First-principles data

B1 HfC by PBEsol → electron-phonon coupling constant λ 0.180, electrons' mean free path at 300 K 23.11 nm
Nb3Au (Cmmm) by PBEsol → electron-phonon coupling constant λ 0.456, electrons' mean free path at 300 K 6.787 nm
TaV2CN2 (Cm), on the lattice of TaNb2CN2 by r2SCAN (remark: doubtful) → electron-phonon coupling constant λ 0.838, electrons' mean free path at 300 K 1.169 nm
RuCoGaGe (F-43m) by r2SCAN → electron-phonon coupling constant λ 0.175, electrons' mean free path at 300 K 11.51 nm
Rh7Pt (Fm-3m) by r2SCAN → electron-phonon coupling constant λ 0.424, electrons' mean free path at 300 K 6.320 nm
MgAu2Al (Fm-3m) by r2SCAN → electron-phonon coupling constant λ 0.649, electrons' mean free path at 300 K 10.52 nm
CaRh2B2 (Fddd) by r2SCAN → electron-phonon coupling constant λ 0.222, electrons' mean free path at 300 K 11.38 nm
La3ZrO (Pm-3m) by r2SCAN → electron-phonon coupling constant λ 0.694, electrons' mean free path at 300 K 2.866 nm
Ir3Mg (Cmmm), on the lattice of Ir3Zn by r2SCAN → electron-phonon coupling constant λ 0.530, electrons' mean free path at 300 K 5.209 nm
Sr2AgGa (Fm-3m) by r2SCAN → electron-phonon coupling constant λ 0.454, electrons' mean free path at 300 K 4.747 nm
WCuAl (Imma), on the lattice of TaCuAl by PBEsol → electron-phonon coupling constant λ 0.363, electrons' mean free path at 300 K 5.287 nm
MgSc3O (Pmmm) by r2SCAN → electron-phonon coupling constant λ 0.254, electrons' mean free path at 300 K 6.415 nm
TiV2Mo (F-43m) by PBEsol (remark: doubtful) → electron-phonon coupling constant λ 1.506, electrons' mean free path at 300 K 1.393 nm
Ru3RhAl4 (Cmmm) by r2SCAN → electron-phonon coupling constant λ 0.321, electrons' mean free path at 300 K 10.23 nm
CaLaPdZn (Amm2) by r2SCAN → electron-phonon coupling constant λ 0.728, electrons' mean free path at 300 K 3.535 nm
LaPd2Al (Pmmn), on the lattice of SrPd2Al by PBEsol → electron-phonon coupling constant λ 0.399, electrons' mean free path at 300 K 5.813 nm
TiSe (Pm-3m) by r2SCAN → electron-phonon coupling constant λ 0.414, electrons' mean free path at 300 K 6.323 nm
CaCu (Pm-3m) by PBEsol (remark: doubtful: two programs disagree under PBEsol) → electron-phonon coupling constant λ 0.419
Zr2CS MAX phase (P63/mmc), +3% biaxial strain in the (10-10) plane by PBEsol → electron-phonon coupling constant λ 0.155, electrons' mean free path at 300 K 19.28 nm
C54 TiSi2 (Fddd) by PBEsol → electron-phonon coupling constant λ 0.267, electrons' mean free path at 300 K 12.53 nm
La2Al3Sn (Pmm2) by r2SCAN → electron-phonon coupling constant λ 0.410, electrons' mean free path at 300 K 5.949 nm
SrCa3Rh (Pm-3m) by r2SCAN → electron-phonon coupling constant λ 0.190, electrons' mean free path at 300 K 12.31 nm
Ti3Mo5 (C2) by r2SCAN → electron-phonon coupling constant λ 0.519, electrons' mean free path at 300 K 4.813 nm
Co4HfNbSi4 (Cmmm) by r2SCAN → electron-phonon coupling constant λ 0.225, electrons' mean free path at 300 K 9.342 nm